First-principles data

When the band of the antisymmetric Si-O stretch of O bonded to Ga and Si (one mode per cell) at the reacting site after the step O-H* + O-Si(SiCl3)Cl2* → (O)2Si(SiCl3)Cl* + HCl (earlier: Si2Cl6 binds at O-H and loses Cl as HCl; SiCl3 = trichlorosilyl) on amorphous InGaZnO$_{4}$ with 6.9 OH/nm² (1.2 nm² cell) is calculated with GGA-PBEsol (remark: such values missed their lab check in r2SCAN+rVV10; one small patch, and a learned potential made the glass; another conformer than in r2SCAN+rVV10; the product may have lower forms), the harmonic vibrational frequency is 996 cm-1.